Computed values

Compound  Symmetry  Theory  Hole conductivity effective mass (directional harmonic mean) [m0]
Hg3HfTi2N6  C2/m  LAK  0.461